## a-InZnO (In:Zn = 5:1), In atom (bonded to 6 O; 3.18 Å from the defect) at an O vacancy (charge 0; the missing O was bonded to 3 In; nearest metals In at 2.3 Å, In at 2.3 Å, In at 2.4 Å, In at 2.8 Å and In at 3.2 Å)
LAK on r²SCAN geometries results
remark: such values missed their lab check, which had only other elements; a learned potential made the glass
C_Q(¹¹⁵In): 169 MHz

## monoclinic Ga2O3, N interstitial (N_i), neutral defect, S = 1/2, concentration 1 × 10²⁰ cm⁻³, directionally averaged
r²SCAN + T-matrix and Boltzmann transport results
remark: this method missed its lab check; leaves out scattering by the defect's spin or reorientation
LTC at room temperature with a 20 nm boundary MFP: 5.54 W/mK
LTC at room temperature with a 100 nm boundary MFP: 8.90 W/mK
LTC at room temperature with a 1000 nm boundary MFP: 13.6 W/mK